Calculations on RbTlTiO3 (Cmcm) with r²SCAN shifted to the HSE06 gap yield an index of refraction for a-polarized light (589 nm) of 2.06, a nb(589 nm) of 2.06 and a refractive index along the c axis at 589 nm of 2.02.